GFN1-xTB (tight binding) run on Zr2Se3S [#8], -0.5% biaxial strain in the (100) plane (remark: doubtful: it relaxed to a cell whose proportions differ from the given one's by over 8%) finished: computed smallest valence-to-conduction band gap at the same k-point = 0.113 eV